DFT results

When the (101) surface of FeSn4 (space group P4/mcc) (6.4 Å film) is calculated with DFT-HSE06 (remark: doubtful), the work function Φ is 4.18 eV.